tetragonal Ba₃Hf₃Al₂P₂ in P4̄m2 / SevenNet-l3i5 (machine-learned potential) (remark: doubtful: it relaxed to a cell whose proportions differ from the given one's by over 8%) / E_form -0.03 eV atom⁻¹